Calculated properties

At the PBE level, TaWMo (space group Fmm2, No. 42) (remark: doubtful: it includes the strain energy of another functional's geometry) shows a formation energy of -0.05 eV atom⁻¹.